When the reaction Al(Me-amd)(CH3)2* → Al(Me-amd)(CH3)* + CH3* on Co(0001) (Me-amd: N,N'-dimethylacetamidinate) is calculated with harmonic transition-state theory on RPBE//rev-vdW-DF2 (remark: an earlier saddle may be higher; only an estimate, as no saddle converged; the reactant is unbound in this method, so this means little), the 200 °C forward rate constant, log10(k/s⁻¹) is 2.6, the 300 °C forward rate constant, log10(k/s⁻¹) is 4.2 and the 400 °C forward rate constant, log10(k/s⁻¹) is 5.3. When the reaction cyclo[CCHCH(O)CHCHCH]* → cyclo[CCCH(O)CHCHCH]* + H* on Ru(10-15) is calculated with harmonic transition-state theory on r²SCAN+rVV10//rev-vdW-DF2 (remark: the same calculation in rev-vdW-DF2 missed its lab check on barriers), the 200 °C forward rate constant, log10(k/s⁻¹) is 12.2, the 300 °C forward rate constant, log10(k/s⁻¹) is 12.4, the 400 °C forward rate constant, log10(k/s⁻¹) is 12.5 and the log₁₀(k_−1/s⁻¹), reverse step, per site with θ = 1 for each reacting adsorbate, T = 300 °C is 6.4. When the step in which adsorbed Ta(CH3)3Cl2 and adsorbed SiI3 react to give adsorbed Ta(CH3)3Cl and adsorbed SiClI3 on Si-terminated TaSi2(10-12) is calculated with harmonic transition-state theory on RPBE//rev-vdW-DF2, the log10(kf/s⁻¹) at 200 °C, per site at unit coverages is -5.8, the log10(kf/s⁻¹) at 300 °C, per site at unit coverages is -2.5, the log10(kf/s⁻¹) at 400 °C, per site at unit coverages is -0.1 and the log₁₀(k_−1/s⁻¹), reverse step, per site with θ = 1 for each reacting adsorbate, T = 300 °C is -0.7. When the reaction WH2Cp2* + H* → WHCp2* + H2* on W(110) is calculated with harmonic transition-state theory on RPBE//rev-vdW-DF2 (remark: the barrier may be far too high, as the path may not begin at the reactant's lowest pose), the log10(kf/s⁻¹) at 200 °C, per site at unit coverages is -37.6, the log10(kf/s⁻¹) at 300 °C, per site at unit coverages is -28.3, the log10(kf/s⁻¹) at 400 °C, per site at unit coverages is -21.8 and the log₁₀(k_−1/s⁻¹), reverse step, per site with θ = 1 for each reacting adsorbate, T = 300 °C is -22.8. When the reaction CH3NH2* → CH3* + NH2* on Si-terminated tetragonal WSi2(112) is calculated with harmonic transition-state theory on r²SCAN+rVV10//rev-vdW-DF2 (remark: the same calculation in rev-vdW-DF2 missed its lab check on barriers), the 200 °C forward rate constant, log10(k/s⁻¹) is -4.6, the 300 °C forward rate constant, log10(k/s⁻¹) is -1.5, the 400 °C forward rate constant, log10(k/s⁻¹) is 0.6, the log₁₀(k_−1/s⁻¹), reverse step, per site with θ = 1 for each reacting adsorbate, T = 300 °C is -15.7 and the log10 of the reaction probability per gas-surface collision at 300 °C is -6.2. When the elementary step CH3CH2I* + * → CH3CHI* + H* on Ir(111) is calculated with harmonic transition-state theory on rev-vdW-DF2 (remark: this method missed its lab check on barriers; a reactant or product has no intact minimum), the 200 °C forward rate constant, log10(k/s⁻¹) is 4.7, the 300 °C forward rate constant, log10(k/s⁻¹) is 6.0, the 400 °C forward rate constant, log10(k/s⁻¹) is 7.0 and the log10 of the reaction probability per gas-surface collision at 300 °C is -0.5. We ran harmonic transition-state theory on rev-vdW-DF2 on Al(CH3)F* dissociation into AlF* and CH3* on Mo(110) (remark: this method missed its lab check on barriers; no saddle, as the path falls straight to the products) and found that its 200 °C forward rate constant, log10(k/s⁻¹) is 12.2, its 300 °C forward rate constant, log10(k/s⁻¹) is 12.1, its 400 °C forward rate constant, log10(k/s⁻¹) is 12.0 and its log₁₀(k_−1/s⁻¹), reverse step, per site with θ = 1 for each reacting adsorbate, T = 300 °C is 7.2. We ran harmonic transition-state theory on rev-vdW-DF2 on the reaction Ti(N(CH3)2)3(Cp)* → Ti(cyclo[CCHCHCHCH])(N(CH3)2)3* + H* on Al-terminated γ-TiAl(110) (remark: this method missed its lab check on barriers) and found that its 200 °C forward rate constant, log10(k/s⁻¹) is 2.3, its 300 °C forward rate constant, log10(k/s⁻¹) is 4.1, its 400 °C forward rate constant, log10(k/s⁻¹) is 5.3, its log₁₀(k_−1/s⁻¹), reverse step, per site with θ = 1 for each reacting adsorbate, T = 300 °C is -0.9 and its log10 of the reaction probability per gas-surface collision at 300 °C is -7.7. We ran harmonic transition-state theory on r²SCAN+rVV10//rev-vdW-DF2 on the reaction Mo(HN(CH3)2)(N(CH3)2)N* → Mo(N(CH3)2)N* + HN(CH3)2* on Mo/N-terminated β-Mo2N(001) (remark: the same calculation in rev-vdW-DF2 missed its lab check on barriers) and found that its 200 °C forward rate constant, log10(k/s⁻¹) is 2.9, its 300 °C forward rate constant, log10(k/s⁻¹) is 4.8, its 400 °C forward rate constant, log10(k/s⁻¹) is 6.1 and its log₁₀(k_−1/s⁻¹), reverse step, per site with θ = 1 for each reacting adsorbate, T = 300 °C is 3.6. When cleavage of chlorine from surface-bound Al(CH3)2BrCl, with Al(CH3)2Br and Cl both staying adsorbed, on Al3Ta(110) terminated by aluminum is calculated with harmonic transition-state theory on r²SCAN+rVV10//rev-vdW-DF2 (remark: the same calculation in rev-vdW-DF2 missed its lab check on barriers; an earlier saddle may be higher), the 200 °C forward rate constant, log10(k/s⁻¹) is 6.3, the 300 °C forward rate constant, log10(k/s⁻¹) is 7.5, the 400 °C forward rate constant, log10(k/s⁻¹) is 8.2 and the log₁₀(k_−1/s⁻¹), reverse step, per site with θ = 1 for each reacting adsorbate, T = 300 °C is 5.2. When the elementary step CH2C(OH)CHCO* + * → CH2C(O)CHCO* + H* on Rh(111) is calculated with harmonic transition-state theory on optB88-vdW//rev-vdW-DF2 (remark: the same calculation in rev-vdW-DF2 missed its lab check on barriers), the 200 °C forward rate constant, log10(k/s⁻¹) is 8.0, the 300 °C forward rate constant, log10(k/s⁻¹) is 8.8, the 400 °C forward rate constant, log10(k/s⁻¹) is 9.4, the log₁₀(k_−1/s⁻¹), reverse step, per site with θ = 1 for each reacting adsorbate, T = 300 °C is 6.2 and the log10 of the reaction probability per gas-surface collision at 300 °C is 0.0. When the reaction Al(CH3)2BrCl* → Al(CH3)BrCl* + CH3* on Al/Sc-terminated Al3Sc(111) is calculated with harmonic transition-state theory on rev-vdW-DF2 (remark: this method missed its lab check on barriers; only an estimate, as no saddle converged), the 200 °C forward rate constant, log10(k/s⁻¹) is 5.7, the 300 °C forward rate constant, log10(k/s⁻¹) is 6.7, the 400 °C forward rate constant, log10(k/s⁻¹) is 7.5 and the log₁₀(k_−1/s⁻¹), reverse step, per site with θ = 1 for each reacting adsorbate, T = 300 °C is 4.2. We ran harmonic transition-state theory on rev-vdW-DF2 on the decomposition SiHCl* → SiCl* + H* over MnP-structured RhSi (011), Si termination, axes b < a < c (remark: this method missed its lab check on barriers) and found that its 200 °C forward rate constant, log10(k/s⁻¹) is 8.4, its 300 °C forward rate constant, log10(k/s⁻¹) is 9.2, its 400 °C forward rate constant, log10(k/s⁻¹) is 9.8 and its log₁₀(k_−1/s⁻¹), reverse step, per site with θ = 1 for each reacting adsorbate, T = 300 °C is 9.6. When the reaction Mo(N(CH3)2)* + H* → Mo* + HN(CH3)2* on Si-terminated Mo3Si(110) is calculated with harmonic transition-state theory on RPBE//rev-vdW-DF2 (remark: the saddle is only one stage's, and another may be higher; DFT didn't follow the whole path), the log10(kf/s⁻¹) at 200 °C, per site at unit coverages is -0.3, the log10(kf/s⁻¹) at 300 °C, per site at unit coverages is 2.2, the log10(kf/s⁻¹) at 400 °C, per site at unit coverages is 4.0 and the log₁₀(k_−1/s⁻¹), reverse step, per site with θ = 1 for each reacting adsorbate, T = 300 °C is 4.1. We ran harmonic transition-state theory on optB88-vdW//rev-vdW-DF2 on the reaction Hdmap* → dmap* + H* on Ni-terminated δ-Ni2Si(100) (axes b < a < c) (Hdmap: 1-dimethylamino-2-propanol, dmap: 1-dimethylamino-2-propoxide) (remark: the same calculation in rev-vdW-DF2 missed its lab check on barriers) and found that its 200 °C forward rate constant, log10(k/s⁻¹) is 4.8, its 300 °C forward rate constant, log10(k/s⁻¹) is 6.1, its 400 °C forward rate constant, log10(k/s⁻¹) is 7.1, its log₁₀(k_−1/s⁻¹), reverse step, per site with θ = 1 for each reacting adsorbate, T = 300 °C is 2.0 and its log10 of the reaction probability per gas-surface collision at 300 °C is 0.0. When the reaction CO2* → CO* + O* on Si-terminated tetragonal MoSi2(112) precovered with 7.3 O per nm² (1.24 nm² cell) is calculated with harmonic transition-state theory on rev-vdW-DF2 (remark: this method missed its lab check on clean surfaces' barriers; the surface itself rearranges; the layer rearranges into a lower form than its reference; the layer has a lower arrangement that the search missed; counts from the reactant's rearranged layer; the top may be too high, as its layer is in a higher form than the reactant's; may include a further rebuilding of the surface; only an estimate, as no saddle converged), the 200 °C forward rate constant, log10(k/s⁻¹) is 2.2, the 300 °C forward rate constant, log10(k/s⁻¹) is 4.1, the 400 °C forward rate constant, log10(k/s⁻¹) is 5.4 and the log₁₀(k_−1/s⁻¹), reverse step, per site with θ = 1 for each reacting adsorbate, T = 300 °C is -3.2. When the reaction CoCl* → Co* + Cl* on the Co/Si-terminated CoSi(100) surface is calculated with harmonic transition-state theory on r²SCAN+rVV10//rev-vdW-DF2 (remark: the same calculation in rev-vdW-DF2 missed its lab check on barriers; the energy of spin polarization is rev-vdW-DF2's; the slab's lower magnetic state isn't used), the 200 °C forward rate constant, log10(k/s⁻¹) is 3.1, the 300 °C forward rate constant, log10(k/s⁻¹) is 4.8, the 400 °C forward rate constant, log10(k/s⁻¹) is 5.9 and the log₁₀(k_−1/s⁻¹), reverse step, per site with θ = 1 for each reacting adsorbate, T = 300 °C is 12.5. When the Ir(CH2CHCH2)2* → Ir(CH2CHCH2)* + CH2CHCH2* reaction on silicon-terminated IrSi(011) (axes b < a < c) is calculated with harmonic transition-state theory on RPBE//rev-vdW-DF2 (remark: the barrier may be too low, as DFT didn't follow the whole path), the 200 °C forward rate constant, log10(k/s⁻¹) is 11.2, the 300 °C forward rate constant, log10(k/s⁻¹) is 11.8, the 400 °C forward rate constant, log10(k/s⁻¹) is 12.1 and the log₁₀(k_−1/s⁻¹), reverse step, per site with θ = 1 for each reacting adsorbate, T = 300 °C is 3.7. We ran harmonic transition-state theory on optB88-vdW//rev-vdW-DF2 on the dissociation of adsorbed cyclo[CH(SiCl)CHCHCHCH] into adsorbed Cp and SiCl on the Si-terminated TiSi(210) surface (lattice parameters b < c < a) (remark: the same calculation in rev-vdW-DF2 missed its lab check on barriers; the saddle has no imaginary mode on a rigid slab) and found that its 200 °C forward rate constant, log10(k/s⁻¹) is 7.2, its 300 °C forward rate constant, log10(k/s⁻¹) is 8.0, its 400 °C forward rate constant, log10(k/s⁻¹) is 8.6 and its log₁₀(k_−1/s⁻¹), reverse step, per site with θ = 1 for each reacting adsorbate, T = 300 °C is 6.5. We ran harmonic transition-state theory on optB88-vdW//rev-vdW-DF2 on the reaction cyclo[C(CCH2)CCHCHCH]* → cyclo[CCCHCHCH]* + CH2C* on Ru/Si-terminated CsCl-type RuSi(110) (remark: the same calculation in rev-vdW-DF2 missed its lab check on barriers) and found that its 200 °C forward rate constant, log10(k/s⁻¹) is -3.6, its 300 °C forward rate constant, log10(k/s⁻¹) is -0.6, its 400 °C forward rate constant, log10(k/s⁻¹) is 1.5 and its log₁₀(k_−1/s⁻¹), reverse step, per site with θ = 1 for each reacting adsorbate, T = 300 °C is 7.0. When N–O bond scission of NO* to N* + O* over the Al/Ni termination of NiAl(110) is calculated with harmonic transition-state theory on rev-vdW-DF2 (remark: this method missed its lab check on barriers), the 200 °C forward rate constant, log10(k/s⁻¹) is 10.4, the 300 °C forward rate constant, log10(k/s⁻¹) is 10.8, the 400 °C forward rate constant, log10(k/s⁻¹) is 11.1 and the log₁₀(k_−1/s⁻¹), reverse step, per site with θ = 1 for each reacting adsorbate, T = 300 °C is -11.2. We ran harmonic transition-state theory on RPBE//rev-vdW-DF2 on the cleavage of adsorbed SiI2N(CH3)2 into adsorbed SiIN(CH3)2 and one I adatom on the Si-terminated (021) face of TiSi2 in the C49 structure (lattice constants ordered a < c < b) and found that its 200 °C forward rate constant, log10(k/s⁻¹) is 11.3, its 300 °C forward rate constant, log10(k/s⁻¹) is 11.6, its 400 °C forward rate constant, log10(k/s⁻¹) is 11.7 and its log₁₀(k_−1/s⁻¹), reverse step, per site with θ = 1 for each reacting adsorbate, T = 300 °C is 3.0.